{"compound": "Ni4ZnSb2", "space_group": "R3m", "method": "r²SCAN", "V/N [Å3/atom]": 14.2}